First-principles data

Crystal & Space group & Case & Method & Remark & Result \\
\hline
(21-31)-oriented CaCdPb surface & P-62m & - & r²SCAN & - & surface energy γ 0.68 J/m^2 \\
BaSb & P-62m & - & r²SCAN & - & total magnetic moment per atom 0.00 μB per atom \\
GaGe3HfSc & Amm2 & - & r²SCAN & - & CIELAB a* − b* 2.9 \\
CuInSTe & I2_12_12_1 & - & r²SCAN & - & lattice thermal conductivity along the most conductive direction at room temperature (BTE, r2SCAN) 5.76 W/m·K \\
Ca3Se4Sn & R-3m & temperature: 300 & Boltzmann equation in r2SCAN+rVV10 & - & average lattice thermal conductivity at room temperature from the Boltzmann transport equation with r2SCAN 2.14 W/m·K; lowest principal lattice thermal conductivity at room temperature from the phonon Boltzmann equation with r2SCAN force constants 1.92 W/m·K; max/min LTC anisotropy at room temperature (DFT-r2SCAN + BTE) 1.17; average phonon broadening relative to mode frequency at room temperature from the BTE with the r2SCAN functional 3.10 %; wave-like tunneling fraction of the lattice thermal conductivity at room temperature from the Boltzmann transport equation with r2SCAN 13.49 % \\
monoclinic cobalt diarsenide & - & - & r²SCAN & - & total magnetic moment per atom 0.00 μB per atom \\
SrAl4O7 & C2/c & temperature: 300 & HSE06 & - & largest principal value of the lattice thermal conductivity tensor at room temperature (HSE06, phonon BTE) 10.55 W/m·K; κL,avg (300 K, isotopically pure, BTE, HSE06) 8.19 W/m·K; four-phonon scattering rate normalized to the total rate for heat-carrying phonons at room temperature (BTE at the HSE06 level) 5.6 %; MFP below which phonons contribute 50% of κ_lat at room temperature (HSE06, BTE) 50.7 nm; BTE-calculated a-axis lattice thermal conductivity κL at room temperature at the HSE06 level 6.90 W/m·K; HSE06 phonon thermal conductivity in the b direction at room temperature from Boltzmann transport theory 7.09 W/m·K \\
HfTaN & P3m1 & - & PBEsol & - & cell volume per atom 14.1 Å³ per atom \\
FNb2O4 & P2_1/c & - & r2SCANh & - & total magnetic moment per atom 0.00 μB per atom \\
lithium bichromate & C2/c & - & G0W0@r2SCAN & - & calculated minimum direct band gap (G0W0+SOC) 4.91 eV; smallest vertical gap minus band gap by single-shot GW including spin-orbit effects 0.10 eV \\
BiTl4 & R-3m & - & r²SCAN & - & total magnetic moment per atom 0.00 μB per atom \\
Dy3GaTe2 & Immm & - & r²SCAN & - & bulk modulus 62 GPa \\
AsCuSSi & R3m & - & r2SCAN+rVV10 & - & ΔEf -0.35 eV atom⁻¹ \\
FeMgP & P4/nmm & - & r²SCAN & - & total magnetic moment per atom 0.00 μB per atom \\
AgMg2AlS4 & I-42m & - & HSE06+D3 & - & ΔEf -1.25 eV atom⁻¹ \\
stannous selenide & Pnma & - & r2SCAN's bands fitted to HSE06's (with spin-orbit coupling) & - & Eg used (HSE06+SOC) 0.74 eV \\
monoclinic double perovskite Lu2MnNiO6 & - & - & r2SCAN+U, with HSE06's ε∞ & - & highest zone-centre vibrational frequency including the LO shift 695 1/cm; maximum refractive index n over all polarization directions 2.33 \\
CdSe4Zn3 & P-43m & - & a model fitted to full electron-phonon transport (PBEsol, on bands fitted to HSE06's) & - & n-type PF_max (averaged over directions, model fitted to full electron-phonon matrix elements) 5.4 μW/(cm K²) \\
(10-1)-oriented O5ScSiY surface & C2/c & - & r²SCAN & - & surface energy γ 1.17 J/m^2 \\
Cu2GeMgTe4 & I-42m & - & r²SCAN & - & static k value 14.2 \\
Hg3Sr4Tl & I4/mmm & - & r²SCAN & - & total magnetic moment per atom 0.00 μB per atom \\
Ru3Sn7 & Im-3m & - & r²SCAN & - & rigidity modulus 36 GPa; tensile modulus 98 GPa \\
Ag2GeMgSe4 & I-4 & - & r2SCAN+rVV10 & - & bulk modulus 53 GPa \\
Ag2CaS2 & P-3m1 & - & AMSET without the carriers' screening of phonons (r2SCAN's bands fitted to HSE06's, with spin-orbit coupling) & - & relative contribution of polar optical phonons to electron scattering in the pure crystal at 600 K 99 %; thermoelectric power factor (PF) anisotropy ratio, best/worst axis, with electron doping optimised for the best axis (AMSET, T = 600 K) 1.5; maximum n-type power factor along the best axis at 600 K (AMSET) 3.8 μW/(cm K²); electron conductivity σn at 600 K (10¹⁹ electrons/cm³, AMSET) 66 S/cm; electron mobility at n = 10¹⁹ cm⁻³ and 600 K (AMSET) 41 cm² V⁻¹ s⁻¹ \\
CdSb-type zinc monoarsenide & - & - & ensemble Monte Carlo (on r2SCAN's valleys corrected by HSE06) & with couplings borrowed from higher states & percentage fall in electron velocity from its maximum on doubling the field 15 %; electron peak velocity v_peak 0.77 10⁷ cm/s; applied field needed to bring electrons to 90% of their highest drift velocity 17 kV/cm; electron mobility parallel to the electric field (Monte Carlo) 600 cm² V⁻¹ s⁻¹; ensemble-averaged electron energy at a field strength of 20 kV/cm 0.113 eV; electron ⟨v⟩ over the first 50 nm travelled at F = 20 kV/cm 0.77 10⁷ cm/s \\
Hf3ZrN & Cm & - & r²SCAN & - & total magnetic moment per atom 0.00 μB per atom \\
Mn2O5Sm & Pbam & - & HSE06 & 4f levels left out & calculated band gap 3.05 eV \\
B2Er2Li2O10Te & P2_1/c & - & HSE06 & 4f levels left out & calculated minimum direct band gap 5.29 eV \\
(041)-oriented CuGe4Hf2 surface & Cmcm & - & LDA & - & workfunction 4.94 eV \\
(131)-oriented Dy6IrSe5 surface & C2/m & - & r²SCAN & - & workfunction 3.02 eV \\
Sc7In3 & Cmmm & - & r²SCAN & - & ΔEf -0.38 eV atom⁻¹ \\
BaAuSn3 & I4mm & - & r²SCAN & - & total magnetic moment per atom 0.00 μB per atom \\